DFT results

Crystal  Space group  Method  Remark  Mixing energy relative to TaSi2 and NbSi2 in the P6222 structure [meV per atom]
TaNb2Si6  No. 21  r2SCAN+rVV10  doubtful: it includes the strain energy of another functional's geometry  -1.200